Simulation summary

GeAs4Se4 in P-3m1, No. 164
functional: r2SCAN+D4
magnetic moment per atom: 0.00 μB per atom

InSn2S4 in Cmmm
functional: DFT (r2SCAN)
heat of formation: -0.53 eV per atom

Mg2CdZnS4 in I-42m, No. 121
functional: r2SCAN+rVV10
mean atomic volume: 22.2 Å³/atom

La3SiN4F in Pnma, No. 62
functional: hybrid DFT (HSE06)
theoretical bandgap energy: 3.03 eV

triclinic Mn4Al11
functional: DFT (r2SCAN)
bulk elastic modulus: 93 GPa

Hf8ON2 in C2/m, No. 12
functional: DFT (r2SCAN)
magnetic moment per atom: 0.00 μB per atom

CaSiO3 in I4_1/a, No. 88
functional: hybrid DFT (HSE06)
heat of formation: -3.03 eV per atom
experiment: CaSiO3 (phase not stated): formation enthalpy = -1630 kJ/mol (298 K)

MgGeAs2 in I-42d
functional: Boltzmann equation in r2SCAN
ratio of coherence conductivity κ_c to total lattice thermal conductivity κ_L at 300 K (BTE with the r2SCAN functional): 0.97 %
lattice thermal conductivity anisotropy ratio κ_max/κ_min at 300 K (BTE, r2SCAN): 1.12
lowest directional κ_L at 300 K (r2SCAN, phonon BTE): 15.28 W/mK
average relative linewidth ⟨Γ/ω⟩ at 300 K from the r2SCAN phonon Boltzmann equation: 0.60 %
average lattice thermal conductivity at 300 K (r2SCAN): 15.91 W/mK

Ca3Nb2O8 in I4_1/a, No. 88
functional: DFT (r2SCAN)
ε(0): 20.3
experiment: Ca3Nb2O8 (phase not stated): static permittivity = 38 (ceramic, at 5.9 GHz)

Ag2ZnSiSe4 in I-4, No. 82, temperature: 300, grain: 20
functional: Boltzmann equation in PET-MAD, on a structure that the potential relaxed and DFT didn't
mean phonon thermal conductivity κ_ph at 300 K and 20 nm grain size from the Boltzmann transport equation with a machine-learned interatomic potential: 0.407 W/mK

AlSiCN in P3m1, No. 156
functional: DFT (r2SCAN)
phonon thermal conductivity κ_ph in the direction where it is highest, from the Boltzmann equation with r2SCAN at 300 K: 334.35 W/mK

MnCoAl2 in P4/mmm, (110) surface
functional: DFT (r2SCAN)
E_surf: 1.98 J/m2

ordered Mg0.75Hg0.25O in Pmn2_1, No. 31, (120)-oriented surface
functional: r2SCAN+rVV10
E_surf: 1.30 J/m2

Sc2OsIr in Fm-3m, No. 225
functional: DFT (r2SCAN)
Drude plasma frequency calculated with r2SCAN: 7.12 eV
electrical resistivity of a square nanowire 8 nm wide at 300 K (r2SCAN): 9.1 μΩ-cm
Ziman resistivity ρ_e-ph at T = 77 K (r²SCAN): 0.46 μΩ-cm
r2SCAN Drude scattering time τ at 300 K: 29.4 fs
phonon-limited TCR at 300 K: 0.375 % per K
resistivity ratio of the least conductive to the most conductive direction at the r2SCAN level: 1.00

Zr5AlSn2 in I4/mcm, No. 140
functional: DFT-PBEsol
bulk elastic modulus: 115 GPa

Sn2GeO6 in P4_2/mnm, No. 136
functional: DFT (r2SCAN)
heat of formation: -1.82 eV per atom